Within r²SCAN, ZnSe (F-43m) with Na on 3.12% of the Zn sites (6.9×10²⁰ cm⁻³) (periodic array of neutral dopants, at the undoped r2SCAN lattice) (remark: the same calculation in HSE06 missed its lab check) is found to have a SOC-induced change in optical effective mass (undoped host, rigid bands, same hole concentration) of 22 %.